Simulation summary

* LaNiSb in P63/mmc, bismuth on the antimony site, 1 of 8 replaced: HSE06 N(E) within ~0.4 eV of E_F 0.353 states/eV per atom
* Sc4CoPd2Zn in R-3m, neutral palladium vacancy, periodic cell with 32 atoms: LDA N(E) within ~0.4 eV of E_F 0.717 states/eV per atom
* Hf2Ni9Al in P4/mmm, neutral nickel vacancy (site 4 of 4), periodic cell with 48 atoms: r2SCAN N(E) within ~0.4 eV of E_F 0.646 states/eV per atom
* VRh6Al in P4/mmm, neutral hydrogen interstitial defect, periodic cell with 32 atoms: HSE06 N(E) within ~0.4 eV of E_F 0.460 states/eV per atom
* WC-type TaN, molybdenum on the tantalum site, 1 of 18 replaced: r2SCAN N(E) within ~0.4 eV of E_F 0.078 states/eV per atom
* Hf2Ge in I4/mcm, titanium on the hafnium site, 1 of 16 replaced: MS2 N(E) within ~0.4 eV of E_F 0.453 states/eV per atom
* Ta2NbRu4Co5 in Pm, neutral cobalt vacancy (next to 4 Co, 2 Nb, 4 Ru and 2 Ta), periodic cell with 24 atoms: r2SCAN N(E) within ~0.4 eV of E_F 1.027 states/eV per atom
* Ba2Zn in I4/mmm: r2SCAN N(E) within ~0.4 eV of E_F 0.927 states/eV per atom
* TiNi3Zn2 in P-3m1: PBEsol N(E) within ~0.4 eV of E_F 0.686 states/eV per atom
* HfNbIn in I4mm, neutral Hf-on-In antisite, 27-atom cell: PBEsol N(E) within ~0.4 eV of E_F 0.984 states/eV per atom
* PtTe in R-3m, aluminum on the platinum site, 1 of 14 replaced: r2SCAN+D3(BJ) N(E) within ~0.4 eV of E_F 0.459 states/eV per atom
* Pd3In in Pm-3m: HSE12s N(E) within ~0.4 eV of E_F 0.472 states/eV per atom